First-principles data

[r2SCAN + T-matrix and Boltzmann transport] indium gallium zinc oxide (ZnInGaO₄) (R3m), Cr dopant on an In site (Cr_In), ordered model, neutral, 3 unpaired electrons, 1e20 defects/cm³, 300 K, relaxation-time approximation (remark: this method missed its lab check; leaves out scattering by the defect's spin or reorientation; the real, disordered material conducts heat much less well): Λph at 50% cumulative κph = 170 nm